DFT results

compound; symmetry; theory; cell volume per atom [A^3/atom]
ordered Mg0.4Hg0.4Zn0.2Te; I-4m2, #119; MACE-MPA-0 (machine-learned potential); 34.7
carbon diselenide (CSe2); Pa-3, #205; r2SCAN+rVV10; 29.3